DFT results

Within PBEsol + spin-orbit coupling + Landauer transport, the molybdenum-containing Σ = 3 (112)[1-10] symmetrical tilt boundary in face-centred cubic Ir (substituting for Ir, 1.38 solute atoms per nm²) (remark: the same calculation in r2SCAN missed its lab check on pure metals' clean boundaries; the solute hardly binds there; the solute's site lies off the boundary plane; may not be converged) is found to have a solute-induced increase in specific grain boundary resistance of 0.056 fΩ m², an AR of 0.658 fΩ m², a mean reflection coefficient for electrons of 55.6 % and an area-normalized Landauer conductance of 0.8447 ×10¹⁵ S/m².